First-principles data

Compound, Symmetry, System, Theory, Result
PbSnTe2, R-3m, temperature: 600, scattering in proportion to the density of states in r²SCAN with spin-orbit coupling, "Seebeck coefficient without doping at 600 K, with scattering in proportion to the density of states -2 μV/K"
Bi2Te2Se, R-3m, "temperature: 600, bands: hse06", "Boltzmann transport with scattering in proportion to the density of states (r²SCAN's bands fitted to HSE06's, with spin-orbit coupling)", "Seebeck coefficient without doping at 600 K, with scattering in proportion to the density of states 27 μV/K"
Pb3CdSe4, R-3m, "temperature: 600, bands: hse06", "Boltzmann transport with scattering in proportion to the density of states (r²SCAN's bands fitted to HSE06's, with spin-orbit coupling)", "Seebeck coefficient without doping at 600 K, with scattering in proportion to the density of states 165 μV/K"
HgP2, P6_3/mmc, -, "Boltzmann transport with scattering in proportion to the density of states (r²SCAN's bands fitted to HSE06's, with spin-orbit coupling)", "Seebeck coefficient without doping at 600 K, with scattering in proportion to the density of states 164 μV/K; Seebeck coefficient with 10²¹ electrons per cm³ at 600 K, with scattering in proportion to the density of states -29 μV/K; Seebeck coefficient with 10²¹ holes per cm³ at 600 K, with scattering in proportion to the density of states -5 μV/K"
Ba2ZnSb2, Ibam, "temperature: 600, bands: hse06", "Boltzmann transport with scattering in proportion to the density of states (r²SCAN's bands fitted to HSE06's, with spin-orbit coupling)", "Seebeck coefficient without doping at 600 K, with scattering in proportion to the density of states 256 μV/K"